* Ag2PdF5 (Immm): r2SCAN and HSE06 electronic part of the relative permittivity (εel) 3.71, vibrational part of the static dielectric constant 4.93, refractive index 1.93, linear birefringence 0.426, sub-bandgap reflectance 0.100, electronic contribution to the polarizability 12.8 Å³ per formula unit
* Zn3MgSe4 (I-42m, no. 121), calculated at 300 K: DFT-r2SCAN cubic-to-harmonic force ratio in percent at classical thermal displacements 22, four-phonon scattering as a percentage of all scattering of heat-carrying phonons 15, percent of lattice heat conduction due to interband phonon tunneling 1